Computed values

| Compound | Space group | Functional | Formation energy [eV per atom] |
|---|---|---|---|
| Ti₄TaC₅ | I4/m, tetragonal | r2SCAN | -0.97 |